Within r²SCAN, NiScF₇ (P2₁, no. 4) is found to have a magnetization M of 0.00 μ_B/atom.